r²SCAN gives In3Rh2 in P-3m1, no. 164 a width of hyperbolic range of 0.00 eV and a mean interband ε2 from 800 to 2500 nm of 19.
r²SCAN predicts that ZnNi2MnN in P4/mmm, no. 123 has an interband ε2 (0.5 eV) of 46, an interband ε2 (0.75 eV) of 27, an interband ε2 (1 eV) of 19, an interband ε2 (1.25 eV) of 18, an interband ε2 (1.5 eV) of 18 and an interband ε2 (2 eV) of 13.